DFT (r2SCAN) run on 3C-SiC (F-43m) with In on 6.25% of the C sites (3.0×10²¹ cm⁻³), periodic array of neutral dopants, at the undoped r2SCAN lattice, site symmetry -43m (remark: not checked against measurements) finished: mean In nearest-neighbour bond length = 2.288 Å, In displacement from the substitutional site = 0.00 Å, magnetic moment per dopant atom = 0.10 Bohr magnetons, average distance from the original host atom to its nearest neighbors before substitution = 1.887 Å